crystal, space group, case, method, result, measured
cubic TiFe₂Zn, Fm-3m, -, r²SCAN, net moment 0.96 μB per atom, -
LuAuIn, P-62m, no spin, r²SCAN, shear modulus 45 GPa; Young's modulus 117 GPa, -
tetragonal PrSbTe, P4/nmm, -, r2SCAN+rVV10, density 7.12 g/cm³; energy above competing phases 11 meV/atom; states at Fermi level 0.17 per eV per atom, -
LaMg2, P63/mmc, -, r²SCAN, density 3.66 g/cm³; energy above competing phases 13 meV/atom; cohesive energy 2.59 eV/atom; states at Fermi level 0.96 per eV per atom, LaMg2 (Fd-3m): density = 3.677 g/cm³
K2AgCuF6, P21/c, -, r2SCAN+rVV10, volume 14.3 Å³ per atom, -
rhombohedral PtAuSn₅Bi₂, R3m, -, r²SCAN, energy of formation -0.11 eV per atom, -
FeSeI, I212121, -, r2SCAN+rVV10, energy of formation -0.25 eV per atom, -
SrGd6Pd3, P63mc, -, r²SCAN, density 7.84 g/cm³; energy above competing phases 73 meV/atom; cohesive energy 4.28 eV/atom; states at Fermi level 0.67 per eV per atom, -